reaction Rh(C2H4)2(Cp)* → Rh(C2H4)2* + (Cp)* on Rh(211) precovered with 7.3 CO per nm², cell cross-section 1.78 nm^2 | harmonic transition-state theory on RPBE//rev-vdW-DF2 (remark: only an estimate, as no saddle converged; may be too fast, as any rise to the separated fragments isn't counted) | log₁₀ of the reaction probability per gas-surface collision at 300 °C, without blocking by the layer -30.0
reaction RuCp2* → Ru(Cp)* + (Cp)* on Ru(10-15) precovered with 8.9 NH per nm², cell cross-section 1.69 nm^2 | harmonic transition-state theory on RPBE//rev-vdW-DF2 (remark: may be too fast, as any rise to the separated fragments isn't counted) | log₁₀ of the reaction probability per gas-surface collision at 300 °C, without blocking by the layer -39.6
SiCl₂(ads) → SiCl(ads) + Cl(ads) on Si-terminated Mo₃Si(110) at an Cl precoverage of 4.4 nm⁻², cell cross-section 1.35 nm^2 | harmonic transition-state theory on rev-vdW-DF2 (remark: this method missed its lab check on clean surfaces' barriers; any barrier to entering the layer is left out) | log₁₀ of the reaction probability per gas-surface collision at 300 °C, without blocking by the layer 0.0
the reaction Mo((CH3)3CN)2Cl2* → Mo(CH3C(CH2)(CH3)N)((CH3)3CN)Cl2* + H* on Mo(110) precovered with 9.1 NH per nm², 1.75 nm² cell | harmonic transition-state theory on optB88-vdW//rev-vdW-DF2 (remark: the same calculation in rev-vdW-DF2 missed its lab check on clean surfaces' barriers; the layer has a lower arrangement that the search missed; the layer rearranges into a higher form than its reference, and a lower one may exist; may be too fast, as any rise to the separated fragments isn't counted) | log₁₀ of the reaction probability per gas-surface collision at 300 °C, without blocking by the layer 0.0
the reaction chd* → cyclo[CH2CHCHCHCHCH]* + H* on Ir(111) precovered with 1.9 hfac per nm², 1.61 nm² cell, chd: 1,3-cyclohexadiene, hfac: hexafluoroacetylacetonate | harmonic transition-state theory on RPBE//rev-vdW-DF2 (remark: any barrier to entering the layer is left out; may be too fast, as any rise to the separated fragments isn't counted) | log₁₀ of the reaction probability per gas-surface collision at 300 °C, without blocking by the layer -10.4
splitting of surface-bound SiHCl₃ into adsorbed SiHCl₂ and one chlorine adatom on the silicon-terminated (112) face of tetragonal MoSi₂ precovered with 5.6 iodine atoms per square nanometer, cell cross-section 1.24 nm^2 | harmonic transition-state theory on r²SCAN+rVV10//rev-vdW-DF2 (remark: the same calculation in rev-vdW-DF2 missed its lab check on clean surfaces' barriers; the barrier may be too high, as the path starts above the reactants' lowest state; the surface itself rearranges; the layer rearranges into a higher form than its reference, and a lower one may exist; the search may have missed a lower arrangement of the layer) | log₁₀ of the reaction probability per gas-surface collision at 300 °C, without blocking by the layer -18.0
splitting of surface-bound WO₂Cl₂ into adsorbed WO₂Cl and one chlorine adatom on the silicon-terminated (112) face of tetragonal WSi₂ precovered with 18.5 tungsten atoms per square nanometer, cell cross-section 1.24 nm^2 | harmonic transition-state theory on optB88-vdW//rev-vdW-DF2 (remark: the same calculation in rev-vdW-DF2 missed its lab check on clean surfaces' barriers; the surface itself rearranges; the layer is metastable; may be too fast, as any rise to the separated fragments isn't counted) | log10 of the reactive sticking probability at 300 °C 0.0
reaction Al(CH3CH(CH2)CH3)3* → Al(CH3CH(CH2)CH3)2* + CH3CH(CH2)CH3* on Al-terminated RuAl(100) precovered with 1.2 chd per nm², 1.61 nm² cell, chd: 1,3-cyclohexadiene | harmonic transition-state theory on rev-vdW-DF2 (remark: this method missed its lab check on clean surfaces' barriers; the path may rise further; any barrier to entering the layer is left out; only an estimate, as no saddle converged; may be too fast, as any rise to the separated fragments isn't counted) | log₁₀ of the reaction probability per gas-surface collision at 300 °C, without blocking by the layer 0.0
reaction NiCp(NO)* → Ni(NO)* + (Cp)* on Al/Ni-terminated NiAl(110) precovered with 10.7 H per nm², cell cross-section 0.94 nm^2 | harmonic transition-state theory on RPBE//rev-vdW-DF2 (remark: the barrier may be too high, as the path starts above the reactants' lowest state; the saddle has no imaginary mode on a rigid slab; the layer rearranges into a higher form than its reference, and a lower one may exist; may be too fast, as any rise to the separated fragments isn't counted) | log₁₀ of the reaction probability per gas-surface collision at 300 °C, without blocking by the layer -33.1
reaction Ni(iPr-amd)2* → Ni(iPr-amd)* + iPr-amd* on Ni/Si-terminated NiSi(111) precovered with 1.3 N(CH3)2 per nm², 1.54 nm² cell, iPr-amd: N,N'-diisopropylacetamidinate | harmonic transition-state theory on r²SCAN+rVV10//rev-vdW-DF2 (remark: the same calculation in rev-vdW-DF2 missed its lab check on clean surfaces' barriers; the surface itself rearranges; the layer rearranges into a higher form than its reference, and a lower one may exist; DFT didn't follow the whole path; may be too fast, as any rise to the separated fragments isn't counted) | log₁₀ of the reaction probability per gas-surface collision at 300 °C, without blocking by the layer 0.0